Rb2SmAcSe4 in P2/m; DFT-HSE06 (remark: 4f levels left out); computed minimum direct band gap 2.94 eV
Ba2ThS4 in Pbam; DFT-HSE06; computed minimum direct band gap 3.38 eV; computed band gap with SOC 3.31 eV; computed spin-orbit-corrected direct band-gap energy 3.34 eV
C6H8GdNO9S in P-1; DFT-HSE06; computed minimum direct band gap 4.02 eV
CsAl3(Se2O5)3(SeO3)2 in P-62c; DFT-HSE06; computed minimum direct band gap 4.98 eV; computed band gap with SOC 4.97 eV
AgP3S6 in P2/c; r2SCAN+rVV10; computed minimum direct band gap 1.90 eV
Al2Cr4Se9 in P-3c1; DFT-HSE06; computed minimum direct band gap 1.26 eV
ScBr3 in C2/m; DFT-HSE06; computed minimum direct band gap 4.05 eV; computed band gap with SOC 3.90 eV; computed spin-orbit-corrected direct band-gap energy 4.00 eV; vs experimental value: ScBr3 (R-3): optical gap = 3.5 eV (p to d band edge, approximate, optical absorption)
Co3NbO8 in P1; DFT-HSE06; computed minimum direct band gap 2.29 eV
LaHfTa3O11 in C2; DFT-HSE06; computed minimum direct band gap 5.11 eV; computed band gap with SOC 4.86 eV; computed spin-orbit-corrected direct band-gap energy 5.02 eV
Co5InSe8 in C2/m; DFT-HSE06; computed minimum direct band gap 0.93 eV; computed band gap with SOC 0.32 eV; computed spin-orbit-corrected direct band-gap energy 0.93 eV
Tl2GeCl4F2 in C2/m; DFT-HSE06; computed minimum direct band gap 4.59 eV; computed band gap with SOC 4.07 eV; computed spin-orbit-corrected direct band-gap energy 4.54 eV
Ag6SeSCl2 in P1; DFT-HSE06; computed minimum direct band gap 2.12 eV; computed band gap with SOC 1.55 eV
PtC10N2H8Br2Cl2 in P-1; r2SCAN+rVV10; computed minimum direct band gap 2.27 eV; computed band gap with SOC 1.96 eV
Ba2CrMoO6 in I4/mmm; GW (G0W0 from HSE06); computed minimum direct band gap 1.63 eV; computed band gap with SOC 1.61 eV; VBM quasiparticle weight Z 0.77; QP renormalization factor Z_CBM 0.78
Sr4F9 in I4/mmm; DFT-HSE06; computed minimum direct band gap 1.68 eV
BaPbGeS4 in P2_1/m; DFT-HSE06; computed minimum direct band gap 3.21 eV; computed band gap with SOC 2.96 eV; computed spin-orbit-corrected direct band-gap energy 3.01 eV